{"compound": "AlBe₂LiS₄", "space_group": "Pc, monoclinic", "method": "GGA-PBE", "magnetic moment [μB/atom]": 0.0}
{"compound": "Fe₃AgSe₅", "space_group": "C222₁, orthorhombic", "method": "r²SCAN", "magnetic moment [μB/atom]": 0.0}